Computed values

Formula & Symmetry & Method & Result \\
\hline
In$_2$Sb$_2$Te$_5$ & P-3m1 & vdW-DF-cx & magnetic moment per atom 0.00 μB per atom \\
LaVGe$_3$ & P6$_3$/mmc & DFT-r2SCAN & volume per atom 19.7 Å^3/atom \\
Ca$_6$Si$_6$O$_{17}$(OH)$_2$ xonotlite & P-1 & DFT-r2SCAN & volume per atom 13.4 Å^3/atom \\
KBaP & F-43m & DFT-HSE06 & computed E$_{gap}$ 1.76 eV \\
HgCd$_2$Te$_2$Se & Cmc2$_1$ & r2SCAN+rVV10 & volume per atom 32.6 Å^3/atom \\
Gd$_3$Te$_4$(100) surface & I4/mmm & r2SCAN+rVV10 & workfunction 3.69 eV \\
CrMoTe4 & P-6m2 & r2SCAN+rVV10 & volume per atom 26.4 Å^3/atom \\
Fe$_5$Co$_3$(211) surface & Im-3m & DFT-r2SCAN & surface energy per unit area 2.91 J/m² \\
Y$_2$NiOs$_3$ & P6$_3$/mmc & DFT-r2SCAN & B$_0$ 196 GPa \\
Ru$_3$Al$_2$Si$_4$ & Cmcm & DFT-r2SCAN & G 106 GPa; Young's modulus E 271 GPa \\
Ti$_3$SbN(010) surface & Cmcm & DFT-r2SCAN & surface energy per unit area 1.27 J/m² \\
SrMg$_5$P$_4$ & P-3m1 & r2SCAN+rVV10 & volume per atom 21.1 Å^3/atom \\